First-principles data

Mo2HfN3 [P-6m2], (0001)-plane biaxial strain: +2.4% / r2SCAN meta-GGA / strain perpendicular to the (0001) plane: -1.496 %